formula & space group & case & functional & remark & result \\
\hline
cobalt arsenic sulfide (CoAsS) & Pmn2₁ & initial structure: P21 & r2SCAN & - & ΔE relative to Pca21 -6.01 meV/atom \\
Ca4Fe4P4CN3 & I4mm & - & PBEsol & - & compression modulus 140 GPa \\
BaLa2Nb2O9 & I4/mmm & +0.5% uniaxial strain along [100] & HSE06 & - & c lattice constant 25.03 Å; ρ 6.241 g/cm³; average nearest-neighbor distance ⟨dNN⟩ 2.116 Å; min. O–1NN distance 1.823 Å; first-shell O bond distance (max.) 2.348 Å; average strain perpendicular to the loading direction -0.151 % \\
Mg₂Y₃Al & P-3m1 & - & LDA & - & ΔEf -0.24 eV atom⁻¹ \\
Cd₂SnSe₃S & Cm & +2.4% strain applied along the [001] axis & GLLB-SC & - & computed electronic band gap 2.37 eV \\
B₅N₃As₂ & Cm & under biaxial strain of +1% in the (001) plane & r2SCAN & - & first-shell As bond distance (max.) 2.058 Å; out-of-plane strain ε⊥ for the (001) orientation -0.378 % \\
Ba2GaTaO6 & Fm-3m & - & PBEsol & - & lowest zone-centre optic mode frequency (negative when imaginary) 126.1 cm^-1 \\
Ca₄LiSn₂ & R-3m & - & PBEsol & - & cell volume per atom 29.8 Å^3/atom \\
AuAgF6 & P3 & - & r2SCAN & - & ρ 5.202 g/cm³; average nearest-neighbor distance ⟨dNN⟩ 2.017 Å; unit-cell edge length a 5.681 Å; c lattice constant 14.35 Å \\
Pb₃Ge₅Se₂Te₆ & Cm & - & PBEsol & doubtful: the gap is so narrow that the bands may be inverted & me* 0.25 m_0 \\
CaScSb₂ & I4/mmm & (001) in-plane biaxial strain of +3.6%, no out-of-plane cell relaxation & LDA & - & D(E) averaged from about 0.2 eV below to about 0.2 eV above EF 0.703 states/eV per atom; E_strain 21.66 meV/atom; mean in-plane stress σ∥ (positive = tensile) 3.392 GPa \\
Hf2S & P63/mmc & -2.4% uniaxial strain along [1-100], other dimensions held & SCAN+rVV10 & doubtful & D(E) averaged from about 0.2 eV below to about 0.2 eV above EF 0.450 states/eV per atom \\